Computed values

According to r2SCAN+rVV10, a Si atom (in C5H13O2Si; bonded to 2 O and C, and to W of the surface) of reacted Si(nPr)(OMe)3 (split into C5H13O2Si (on W) and CH3O (on W)) on clean W(110) surface (adsorbed at an areal density of 0.67/nm²) (remark: other products may be lower) has a Si–O bond length of 1.74 Å, a Si–C bond length of 1.88 Å, a Si–W bond length to the surface of 2.52 Å and a vertical offset Δz from the highest non-H atom of the pre-adsorption surface of 2.2 Å.
At the r2SCAN+rVV10 level, a Si atom (in a molecule with no bond to the surface; bonded to O and 3 C) of intact adsorbed SiMe3(OEt) on (2×2)-O/Ru(0001) (0.25 ML, hcp hollow) (adsorbed at an areal density of 0.99/nm²) shows a Si–O bond length of 1.66 Å, a shortest Si–C bond length of 1.86 Å, a max. Si-C bond distance of 1.87 Å and a vertical offset Δz from the highest non-H atom of the pre-adsorption surface of 2.7 Å.